Computed values

With DFT (PBEsol), we obtain for the neutral Zr_V defect in a sheet of Zr2VSe6 (supercell size: 36 atoms) a density of electronic states g(E) within roughly 0.4 eV on either side of the Fermi level of 0.384 states/eV per atom, a degree of spin polarisation around EF of 56.74 %, a total spin magnetic moment of the cell of 3.455 μB and a largest local spin magnetic moment μ_spin of 1.109 μB.

Calculations on the neutral Hf_i defect in Hf6C5 in R-3m, #166 (supercell size: 33 atoms) with r2SCAN meta-GGA yield a density of electronic states g(E) within roughly 0.4 eV on either side of the Fermi level of 0.410 states/eV per atom.

With HSE06 hybrid DFT, we obtain for a neutral Ru vacancy in Y2RuCoSi2 in P-4m2 (24-atom cell) a density of electronic states g(E) within roughly 0.4 eV on either side of the Fermi level of 0.391 states/eV per atom.

With HSE06 hybrid DFT, we obtain for the neutral V_Y defect in Y3IrRhPtZn3 in P3, #143 (supercell size: 27 atoms) a density of electronic states g(E) within roughly 0.4 eV on either side of the Fermi level of 0.382 states/eV per atom.

Calculations on Sc2AgGa in P4/mmm, #123 with r2SCAN meta-GGA yield a density of electronic states g(E) within roughly 0.4 eV on either side of the Fermi level of 0.670 states/eV per atom.

With rev-vdW-DF2, we obtain for the Ti_Ta defect (site 2 of 3) in tantalum diselenide in P-6m2, #187 (site fraction 1/16) (remark: doubtful: the cells may differ in a second way, such as a distortion that only some of them made, so their differences needn't come from the stated change) a density of electronic states g(E) within roughly 0.4 eV on either side of the Fermi level of 0.635 states/eV per atom.

With r2SCAN+rVV10, we obtain for the Pb_Si defect in Hf3Si2 in P4/mbm, #127 (site fraction 1/12) a density of electronic states g(E) within roughly 0.4 eV on either side of the Fermi level of 0.608 states/eV per atom.

With BEEF-vdW, we obtain for the Pb_Ti defect (site 2 of 4) in Ti4Cr3N7 in I4mm, #107 (25% Pb substitution) (remark: not the ground state) a density of electronic states g(E) within roughly 0.4 eV on either side of the Fermi level of 0.452 states/eV per atom, a degree of spin polarisation around EF of 32.05 %, a total spin magnetic moment of the cell of 7.365 μB and a largest local spin magnetic moment μ_spin of 2.467 μB.

With TM, we obtain for Sn substituting for Sb (3-fold site) in BaSb3 in C2/m (1 in 24) a density of electronic states g(E) within roughly 0.4 eV on either side of the Fermi level of 0.185 states/eV per atom.

Calculations on the neutral V_N defect (next to 1 Ta and 5 Zr) in Zr3TaN2 in Cmcm, #63 (supercell size: 24 atoms) with DFT (PBEsol) yield a density of electronic states g(E) within roughly 0.4 eV on either side of the Fermi level of 0.533 states/eV per atom.

Calculations on YRhBi2 in P4/nmm, #129 with r2SCAN meta-GGA yield a density of electronic states g(E) within roughly 0.4 eV on either side of the Fermi level of 0.641 states/eV per atom.

With vdW-DF2, we obtain for the Pd_Cu defect in Co4NiCu in P-6, #174 (site fraction 1/6) a density of electronic states g(E) within roughly 0.4 eV on either side of the Fermi level of 1.072 states/eV per atom, a degree of spin polarisation around EF of -65.98 % and a largest local spin magnetic moment μ_spin of 1.629 μB.

With HSEsol, we obtain for Sc2CuAg3 in P4mm, #99 a density of electronic states g(E) within roughly 0.4 eV on either side of the Fermi level of 0.299 states/eV per atom.

With WC, we obtain for TiAl2 in I4_1/amd, #141 a density of electronic states g(E) within roughly 0.4 eV on either side of the Fermi level of 0.461 states/eV per atom.

With DFT-LDA, we obtain for TaMo3Se8 in Pm a density of electronic states g(E) within roughly 0.4 eV on either side of the Fermi level of 0.343 states/eV per atom.

Calculations on the Bi_Ti defect in HfNb2TiO8 in Cmm2, #35 (site fraction 1/4) with HSE06 hybrid DFT yield a density of electronic states g(E) within roughly 0.4 eV on either side of the Fermi level of 0.063 states/eV per atom, a degree of spin polarisation around EF of 97.88 %, a total spin magnetic moment of the cell of 7 μB and a largest local spin magnetic moment μ_spin of 0.809 μB.

Calculations on Ti substituting for Nb in NbW3 in P42/mmc (1 in 8) with HSE06 hybrid DFT yield a density of electronic states g(E) within roughly 0.4 eV on either side of the Fermi level of 0.543 states/eV per atom.

Calculations on CoPt3Ni4 in P4/mmm, #123 with DFT-LDA yield a density of electronic states g(E) within roughly 0.4 eV on either side of the Fermi level of 1.534 states/eV per atom, a degree of spin polarisation around EF of -34.66 % and a largest local spin magnetic moment μ_spin of 1.738 μB.

Calculations on MnPd6In in P4/mmm, #123 with DFT (PBEsol) yield a density of electronic states g(E) within roughly 0.4 eV on either side of the Fermi level of 0.851 states/eV per atom, a degree of spin polarisation around EF of 7.56 % and a largest local spin magnetic moment μ_spin of 3.818 μB.

With optB88-vdW, we obtain for the neutral v_Te defect (next to 2 Cr, 1 In and 1 V) in InCr3VTe8 in R3m, #160 (supercell size: 26 atoms) a density of electronic states g(E) within roughly 0.4 eV on either side of the Fermi level of 0.433 states/eV per atom, a degree of spin polarisation around EF of 67.57 %, a total spin magnetic moment of the cell of 20.07 μB and a largest local spin magnetic moment μ_spin of 3.201 μB.

With r2SCAN+D3(BJ)-ATM+SOC, we obtain for the neutral V_Pt defect (site 1 of 4) in Ca2Pt7GaP3 in I-4m2, #119 (supercell size: 26 atoms) a density of electronic states g(E) within roughly 0.4 eV on either side of the Fermi level of 0.329 states/eV per atom.

With HSEsol, we obtain for the neutral V_Al defect (site 1 of 2) in Co2NiCuAl4 in Amm2, #38 (supercell size: 32 atoms) a density of electronic states g(E) within roughly 0.4 eV on either side of the Fermi level of 0.316 states/eV per atom.

Calculations on zirconium ditelluride in C2/m, #12 with HISS yield a density of electronic states g(E) within roughly 0.4 eV on either side of the Fermi level of 0.113 states/eV per atom.

Calculations on Zr5Se5O3 in Cm with vdW-DF-cx yield a density of electronic states g(E) within roughly 0.4 eV on either side of the Fermi level of 0.317 states/eV per atom.

With r2SCAN meta-GGA, we obtain for the Co_Pd defect (site 1 of 3) in Pd2Au3Cu in C2/m, #12 (site fraction 1/12) a density of electronic states g(E) within roughly 0.4 eV on either side of the Fermi level of 0.386 states/eV per atom and a degree of spin polarisation around EF of -12.46 %.

With v2-sregTM, we obtain for the neutral In_Ga defect in InGa2AlAs4 in C2/m, #12 (supercell size: 32 atoms) a density of electronic states g(E) within roughly 0.4 eV on either side of the Fermi level of 0.354 states/eV per atom.

With r2SCAN+SOC, we obtain for a neutral Ca vacancy in CaRh3Sn2 in P6mm (36-atom cell) a density of electronic states g(E) within roughly 0.4 eV on either side of the Fermi level of 0.537 states/eV per atom.

Calculations on the C_P defect in Ti4N2PSb in P-6m2, #187 (site fraction 1/4) with v2-sregTM yield a density of electronic states g(E) within roughly 0.4 eV on either side of the Fermi level of 0.584 states/eV per atom.

Calculations on Ca2Pt3AlSi4 in C222, #21 with OFR2 yield a density of electronic states g(E) within roughly 0.4 eV on either side of the Fermi level of 0.355 states/eV per atom.

Calculations on Au5Cu2 in C2/c, #15 with r2SCAN+SOC yield a density of electronic states g(E) within roughly 0.4 eV on either side of the Fermi level of 0.307 states/eV per atom.

Calculations on La2Ru2Al in Immm, #71 with OFR2 yield a density of electronic states g(E) within roughly 0.4 eV on either side of the Fermi level of 0.694 states/eV per atom.

Calculations on a neutral Ga vacancy in Sc4RuInGa2 in R-3m (32-atom cell) with r2SCAN meta-GGA yield a density of electronic states g(E) within roughly 0.4 eV on either side of the Fermi level of 0.455 states/eV per atom.